Computed values

Formula; Space group; System; Functional; Remark; Result
LaScS2; P4/mmm; -; DFT-HSE06; -; bulk modulus 91 GPa
orthorhombic Li5NBr2; Immm; +2.25% shear strain between [010] and [100]; DFT-PBEsol; without LO-TO splitting; top optical phonon 660 cm⁻¹
tetragonal K2InH5; P4/mmm; -; r2SCAN+D3(BJ); -; volume 17.3 Å³ per atom
hexagonal BaAg5; P6/mmm; -; DFT-PBEsol; -; "resistivity from phonons at 300 K (in the basal plane) 34.80 μΩ cm; resistivity from phonons at 300 K (along c) 11.79 μΩ cm; electron-phonon coupling constant λ 0.445; electrons' mean free path at 300 K 7.431 nm"